Computed values

crystal & symmetry & case & theory & remark & highest-frequency Γ mode without LO–TO splitting [1/cm] \\
\hline
Zn₇S₃Te₄ & R3m & - & SevenNet-0 (machine-learned potential) & without LO-TO splitting & 281 \\
C₁₄H₁₆Cu₂N₈S₄ & P-1 & - & rVV10 & without LO-TO splitting & 3481 \\
VCrMnGe & F-43m & - & r2SCAN & doubtful; without LO-TO splitting & 291 \\
AgMnTe₂ & R3m & - & SevenNet-l3i5 (machine-learned potential) & not the ground state; without LO-TO splitting & 177 \\
Sb₂Au₂Sn & P3m1 & - & PET-MAD-S 1.6 (machine-learned potential) & without LO-TO splitting & 130 \\
Mg₂Sc₂Au & I4/mmm & - & PBEsol & without LO-TO splitting & 259 \\
Ca₂SnGeO₆ & I4/m & - & rigid-ion Morse (force field) & without LO-TO splitting & 926 \\
ZnGa2GeO6 & P-3m1 & - & rev-vdW-DF2 & without LO-TO splitting & 767 \\
BiGaWO₆ & P312 & - & PBEsol & without LO-TO splitting & 777 \\
Cu₃VS₃Te & R3m & - & SevenNet-l3i5 (machine-learned potential) & without LO-TO splitting & 417 \\
SnZnSe₂ & P3m1 & - & rev-vdW-DF2 & without LO-TO splitting & 246 \\
MgCl₂ & - & ultrathin sheet, strained -0.5% along both in-plane axes & r2SCAN & without LO-TO splitting & 405 \\